{"formula": "Mo", "sg": "Im-3m", "case": "ordered alloy with P on 1 of 16 Mo sites, neutral Mo15P cell of symmetry Pm-3m", "xc": "r²SCAN", "average lattice parameter a referred to the host unit cell [Å]": 3.133}
{"formula": "Cu", "sg": "#225", "case": "ordered substitutional alloy with Cd occupying 1/16 of the Cu sites, neutral Cu15Cd cell of symmetry Im-3m", "xc": "r²SCAN", "average lattice parameter a referred to the host unit cell [Å]": 3.628}